Within r2SCAN meta-GGA, MnPtAl [P63/mmc] is found to have a transverse sound velocity vt of the polycrystalline aggregate of 2.361 km/s and a Debye temperature derived from elastic moduli of 320.7 K. Within DFT (PBEsol), Al4In2As5P [#156] is found to have a transverse sound velocity vt of the polycrystalline aggregate of 2.827 km/s and a Debye temperature derived from elastic moduli of 324.8 K. Within r2SCAN meta-GGA, the Co-Ni-Al compound Co2NiAl2 [#160] is found to have a transverse sound velocity vt of the polycrystalline aggregate of 3.375 km/s and a Debye temperature derived from elastic moduli of 494.7 K. Within PET-MAD-S 1.6 (machine-learned potential), Mg2Ge2P3As [Amm2] (P1 order with 50% unlike pairs) is found to have a transverse sound velocity vt of the polycrystalline aggregate of 2.647 km/s and a Debye temperature derived from elastic moduli of 309.3 K. ordered MgSe0.25S0.25Te0.5 [#1] was studied in PET-MAD-S 1.6 (machine-learned potential), where its transverse sound velocity vt of the polycrystalline aggregate equals 2.200 km/s and its Debye temperature derived from elastic moduli equals 239.8 K. the gold copper gallium sulfide AuCu2GaS4 [#40] was studied in PET-OMAD-S (machine-learned potential), where its transverse sound velocity vt of the polycrystalline aggregate equals 1.866 km/s and its Debye temperature derived from elastic moduli equals 236.9 K. Within PET-OMat-S (machine-learned potential), the Nb-Pd-Cu compound NbPd6Cu [#38] is found to have a transverse sound velocity vt of the polycrystalline aggregate of 2.418 km/s and a Debye temperature derived from elastic moduli of 326.2 K. Within HSE06 hybrid DFT, AgPd2Zn [P4/mmm] (started as P4/mmm) is found to have a transverse sound velocity vt of the polycrystalline aggregate of 2.057 km/s and a Debye temperature derived from elastic moduli of 277.6 K. Within BEEF-vdW, MnGaAl [P42/mmc] is found to have a transverse sound velocity vt of the polycrystalline aggregate of 3.591 km/s and a Debye temperature derived from elastic moduli of 467.6 K. the indium gallium aluminum phosphide InGaAlP3 [#156] was studied in DFT (PBEsol), where its transverse sound velocity vt of the polycrystalline aggregate equals 3.289 km/s and its Debye temperature derived from elastic moduli equals 389.6 K. Within PET-MAD-S 1.6 (machine-learned potential), ordered Nb2WSi1.5Ge0.5 [#8] is found to have a transverse sound velocity vt of the polycrystalline aggregate of 3.356 km/s and a Debye temperature derived from elastic moduli of 446.4 K. the lanthanum nickel oxide LaNi2O4 [#88] was studied in r2SCAN meta-GGA, where its transverse sound velocity vt of the polycrystalline aggregate equals 2.722 km/s and its Debye temperature derived from elastic moduli equals 403.4 K.